DFT results

polar orthorhombic (Pca21) ZrO2 with Mg on 6.25% of the cation sites and compensating vacancies on 3.12% of the O sites, stress-free, one quasi-random Zr30Mg2O62 cell by HSE06 (remark: linear only in small fields) → mean static relative permittivity at constant strain 26.3, ε<sub>11</sub>^S (static, a = long axis) 20.2, constant-strain static dielectric constant, b-axis component 25.9, κ along the polar axis c (static, fixed strain) 32.8
gas-phase reaction Al(iPr)3 → AlH(iPr)2 + propene by PBE0-D3(BJ) → modulus of the imaginary harmonic frequency of the transition structure 694 cm-1, R<sub>TS</sub>(C-H) for bond breaking 1.712 Å, R<sub>TS</sub>(Al-C) for bond breaking 2.148 Å, r‡(Al···H), forming 1.676 Å
gas-phase dissociative electron attachment e⁻ + Sn(vinyl)4 → Sn(vinyl)3 + C2H3⁻ by ωB97M-V//ωB97X-D3(BJ) (remark: not checked against measurements) → minimum energy thermochemically required for the reaction at 0 K 2.57 eV
clean stepped Si(001)-2×1 with rebonded SB steps, reaction Si2H6(g) → Si2H5* + H* (dissociative adsorption) at two neighbouring rebonded atoms at a step's foot (bare Si and bare Si), 4.73 nm² cell by r²SCAN+rVV10 (remark: the steps were kept buckled, though a level form with spins is lower in some methods) → R(Si-Si) in the transition-state geometry, new bond 3.08 Å, transition-state interatomic distance of the H–Si bond made in the reaction 1.75 Å, TS bond length of the Si–H bond that is cleaved 1.67 Å, lower bound on the size of the imaginary frequency along the reaction coordinate at the TS 87 cm-1
Al in place of one Ni atom 1.6 Å below the Ni/Si-terminated NiSi(010) surface, axes b < a < c by RPBE on rescaled rev-vdW-DF2 geometries (remark: the same calculation in rev-vdW-DF2 missed its lab check on pure metals; metastable, as a structure with a displaced host atom lies lower) → Al_Ni defect formation energy (μ_Al from solid Al, μ_Ni from ferromagnetic bulk Ni) 1.46 eV, energy of segregation from the corresponding site 5.0 Å deep to this site (negative if favorable) -0.43 eV
Al in Fm-3m, #225, interstitial H paired with interstitial O, 108-site supercell by PBEsol on rescaled r²SCAN geometries (remark: not checked against measurements; takes r2SCAN's k-mesh correction, which is too large for this functional; only an order of magnitude, with no vibrational entropy) → base-10 logarithm of the mass-action constant for pair formation at 100 °C (dilute solution, concentrations per host atom) 2.1, base-10 logarithm of the mass-action constant for pair formation at 400 °C (dilute solution, concentrations per host atom) 1.6
PtSn4-type IrSn<sub>4</sub>, r2SCAN structure, axes c < a < b by PBEsol + Boltzmann transport with a constant mean free path (remark: not checked against measurements) → three-axis average of the transverse orbital MR at a field-mean free path product of 100 T nm 3.4 %, three-axis average of the transverse orbital MR at a field-mean free path product of 1000 T nm 66 %, ordinary (orbital) longitudinal magnetoresistance averaged over three axes at a field–mean-free-path product of 100 T nm 1.9 %, ordinary (orbital) longitudinal magnetoresistance averaged over three axes at a field–mean-free-path product of 1000 T nm 28 %
ZrO2 in Pca21, Ga on Zr's site, with the pure elements as reservoirs by r²SCAN with HSE06 band edges (remark: not checked against measurements) → midgap formation energy 6.16 eV, energetically most favorable charge state, Fermi level halfway between VBM and CBM -1 e
wurtzite GaN in P6<sub>3</sub>mc, #186, copper at the gallium position (CuGa), charge 0, spin 1, about Cs symmetry by r²SCAN on HSE06 geometries → sum of Cu atomic spin populations 0.79 electrons, sum of Ga atomic spin populations 0.01 electrons, sum of N atomic spin populations 1.20 electrons
ZrO<sub>2</sub> (polar orthorhombic Pca2₁) doped with Gd on 12.5% of the cation sublattice and charge-balanced by vacancies on 3.12% of O sites, (111) film at +2% biaxial strain, one quasi-random Zr28Gd4O62 cell by r²SCAN+rVV10 (remark: the polar phase is strongly distorted; a more distorted form of the stress-free polar phase is lower) → effective coordination number of gadolinium 7.0, average length of bonds to Gd 2.348 Å, effective coordination number of zirconium 6.3, average length of bonds to Zr 2.142 Å, effective coordination number of oxygen 3.2, average length of bonds to O 2.158 Å
HF adsorbate on a hydroxylated Y<sub>2</sub>O<sub>3</sub>(111) surface (bixbyite structure) with a bridging OH coverage of 3.1 per nm², coverage 0.52 per nm², intact by rev-vdW-DF2//r²SCAN+rVV10 (remark: not checked against measurements; at best metastable, as a reacted form is lower in r2SCAN+rVV10; a bond of the surface opens) → adsorption energy, negative when adsorption is favourable -0.52 eV
La,Ti-codoped polar orthorhombic (Pca2_1) ZrO<sub>2</sub> with La on 6.25% and Ti on 3.12% of the cation sites and compensating vacancies on 1.56% of the O sites, stress-free, one quasi-random Zr29La2TiO63 cell, uniform polarization reversal with oxygen crossing the cation planes, through Pbcm by HSE06 on r²SCAN+rVV10 geometries (remark: not checked against measurements) → polarization switching barrier 148.4 meV per formula unit
aqueous [Sc(C<sub>2</sub>H<sub>5</sub>NO<sub>2</sub>)(OH)(H<sub>2</sub>O)<sub>4</sub>]²⁺ ion, pentagonal bipyramidal, singlet, ligand bound by 2 carboxyl O, protonated at amine N; ligand, in any protonation state: glycinate by ωB97M-V/SMD//B3LYP-D4 with no outer waters → highest occupied MO energy -11.045 eV, lowest unoccupied MO energy (orbital may be spatially diffuse) 0.383 eV, implicit solvation energy -892.3 kJ mol⁻¹, μ (center-of-mass origin) 14.50 D
indium gallium oxide (amorphous, 3 In per 1 Ga), O atom (bonded to 3 In and 1 Ga at 1.86 to 2.26 Å), defect-free, quenched sample 2 by LAK on r²SCAN geometries (remark: such values missed their lab check; a learned potential made the glass) → ¹⁷O quadrupolar coupling constant C_Q -2.14 MHz
clean Ru(0001) vs. a-Si<sub>3</sub>N<sub>4</sub> bearing 4.3 NH<sub>2</sub>/nm² and 4.3 NH/nm², initial uptake of bis(ethylcyclopentadienyl)ruthenium after the inhibitor butylamine (100 Pa; a layer with a one-molecule gap in each cell wherever it stays), precursor at 10 Pa by transition-state theory on rev-vdW-DF2//r²SCAN+rVV10 (no better than guessing on published processes) (remark: this method missed its lab check on sticking probabilities; first steps on ideal surfaces, not a film's selectivity; one patch of a glass that a learned potential made; the slab has a lower form; this approach missed its lab check on selectivity; uptake on Ru(0001) may be too high; uptake on Si3N4 is rough) → log10 of the Ru(0001)/Si<sub>3</sub>N<sub>4</sub> uptake rate ratio at 150 °C 24.3, log10 of the Ru(0001)/Si<sub>3</sub>N<sub>4</sub> uptake rate ratio at 250 °C 20.7, log10 of the Ru(0001)/Si<sub>3</sub>N<sub>4</sub> uptake rate ratio at 350 °C 18.2
clean Ru(0001), inhibitor layer of pentanenitrile (bound by BuCN → C5H8N* + ½ H2), 1.57 nm² cell, 0.6 molecules per nm² by r²SCAN+rVV10 → vacuum level relative to the Fermi level, E<sub>vac</sub> − E<sub>F</sub> 4.52 eV
uncoated TiN(100) substrate, ordered monolayer of the phosphonic acid C12H27O3P (R-PO(OH)2 → RPO3H* + ½ H2, R = dodecyl), 3.74 molecules per nm², 1 per cell by r²SCAN+rVV10 on rev-vdW-DF2 geometries (remark: this kind of calculation missed its lab check; such changes were mostly too negative) → coating-induced work function change 0.60 eV
the gas-phase dissociation TeO2F2 → TeO2F + F by r²SCAN-D4//ωB97X-D3(BJ) (remark: not checked against measurements) → 0 K bond dissociation energy 3.40 eV
β-Si3N4(0001) with 6.0 NH2 and 6.0 NH per nm², reaction N-H* + SiH2(NHtBu)2 → N-SiH(NHtBu)2* + H2 (first ligand exchange), 1.50 nm² cell by transition-state theory on r²SCAN+rVV10 (remark: this method missed its lab check on barriers; a higher saddle may lie on the way) → log_10 k(100 °C) for barrier crossing by the adsorbed reactant (k in s⁻¹) -4.4, log_10 k(200 °C) for barrier crossing by the adsorbed reactant (k in s⁻¹) -0.9, log_10 k(300 °C) for barrier crossing by the adsorbed reactant (k in s⁻¹) 1.3, log_10 k(400 °C) for barrier crossing by the adsorbed reactant (k in s⁻¹) 2.9
CuAl<sub>2</sub> in I4/mcm, #140, iodine interstitial defect (I<sub>i</sub>), most stable site, I taken from I2 gas by PBEsol on rescaled r²SCAN geometries (remark: not checked against measurements; the small cell strains the interstitial, raising its energy) → solution energy E<sub>sol</sub> excluding zero-point energy 3.92 eV, solution energy including r2SCAN zero-point energy 3.93 eV
SiC in F-43m, #216, CTB on (111), a rotation twin, under 3% tensile strain along the plane's normal, counting the work against that constant stress, repeated every 36 Å by HSE06 on r²SCAN geometries (remark: not checked against measurements) → calculated band gap of the unfaulted crystal 2.142 eV
wurtzite GaN with B on 8.33% of the cation sites, (0001) film at +3% biaxial strain, one quasi-random Ga44B4N48 cell by LDA (remark: not checked against measurements) → piezoelectrically stiffened longitudinal sound velocity along the c axis 8.00 km/s
rhombohedral perovskite LaAlO<sub>3</sub>, nitrogen-vacancy pair (NO–VLa), charge +2, C1 symmetry, local vibrational mode: the 2nd highest of 3 found about its light atoms, an asymmetric O-N-O stretch by r²SCAN (remark: its lab check passed, but had no case like this; the structure may be metastable in r2SCAN; further local modes may be missing) → harmonic vibrational frequency 1099 cm-1, ν̃_harm (¹⁴N → ¹⁵N at the defect's N) 1076 cm-1
gas-phase reaction Al(CH2CHCH2)I2 → AlI + CH2CHCH2I by ωB97M-V//PBE0-D3(BJ) (remark: not checked against measurements) → ΔH<sub>r</sub>(T = 298 K) 246.0 kJ mol⁻¹
a-SiO<sub>2</sub> slab with 4.1 surface OH per nm², reaction O-[C3H9Si]* + Ru(dmpd)2 → O-Ru(dmpd)* + [C3H9Si]dmpd (Ru(dmpd)2 = bis(2,4-dimethylpentadienyl)ruthenium) at a full inhibitor layer of (dimethylamino)trimethylsilane (bound by SiMe3(NMe2) + H* → SiC3H9* + C2H7N; 2.8 per nm²), less one molecule per cell,, 1.45 nm² cell by rev-vdW-DF2//r²SCAN+rVV10 (remark: not checked against measurements; from a constrained structure, not a true saddle; one patch of a glass that a learned potential made; the slab has a lower form) → transition-state energy relative to the separated reactants 2.21 eV, activation barrier relative to the adsorbed state 2.89 eV
the reaction Al(CH3O)(CH3)2* → Al(CH3)2* + CH3O* on Al-terminated Al3Ta(110) by optB88-vdW//rev-vdW-DF2 (remark: this method puts whole depositions too far uphill) → ΔE of reaction with adsorbates at infinite separation 0.58 eV
gaseous LiI, name: lithium iodide by binary-encounter-Bethe (BEB) theory on Hartree-Fock orbitals with an ωB97M-V threshold (remark: not checked against measurements) → k<sub>ion</sub> (Maxwellian electrons, k<sub>BT</sub> = 2 eV) 1.3e-15 m³/s, k<sub>ion</sub> (Maxwellian electrons, k<sub>BT</sub> = 3 eV) 7.2e-15 m³/s, k<sub>ion</sub> (Maxwellian electrons, k<sub>BT</sub> = 5 eV) 3.1e-14 m³/s, k<sub>ion</sub> (Maxwellian electrons, k<sub>BT</sub> = 10 eV) 1.1e-13 m³/s
amorphous WO<sub>3</sub> with 4.1 OH/nm² (model of the native oxide on W), H2 adsorbed on a full inhibitor layer of (dimethylamino)trimethylsilane (bound by SiMe3(NMe2) + H* → SiC3H9* + C2H7N; 2.7 per nm²), 1.46 nm² cell by transition-state theory on HSE06-D3(BJ)//r²SCAN+rVV10 (remark: r2SCAN+rVV10 missed its lab check on layers' densities and losses; one patch of a glass that a learned potential made) → log10 of the molecular desorption rate constant in s⁻¹ at 150 °C 12.8, log10 of the molecular desorption rate constant in s⁻¹ at 250 °C 12.8, log10 of the molecular desorption rate constant in s⁻¹ at 350 °C 12.8, log10 of the molecular desorption rate constant in s⁻¹ at 450 °C 12.8
periclase (MgO), fluorine at the oxygen position (FO) by DD-RSH-CAM (remark: the host's gap may be too wide; this method missed its lab check) → (-/+) charge transition level above the VBM 8.20 eV, (-/+) charge transition level below the CBM 0.32 eV
a-InGaZnO<sub>4</sub> (cooling rate 270 K/ps), O atom (bonded to 1 In and 2 Ga; 2.56 Å from the defect) at an O vacancy holding two H (charge 0; as two H on metals; the missing O was bonded to 1 In, 1 Ga and 2 Zn; nearest metals Ga at 1.8 Å, Zn at 2.0 Å, In at 2.2 Å, Zn at 2.3 Å and In at 3.6 Å) by LAK on r²SCAN geometries (remark: such values missed their lab check; a learned potential made the glass) → ¹⁷O quadrupolar coupling constant C_Q 4.90 MHz
gas-phase electron-impact dissociative ionization NS + e⁻ → S⁺ + N + 2e⁻ by CCSD(T)//ωB97X-D3(BJ) (remark: not checked against measurements) → minimum energy thermochemically required for the reaction at 0 K 14.96 eV
the reaction MoNF2* → MoF2* + N* on Mo/N-terminated β-Mo2N(001) by rev-vdW-DF2 (remark: this method puts whole depositions too far uphill) → ΔE of reaction with adsorbates at infinite separation -0.02 eV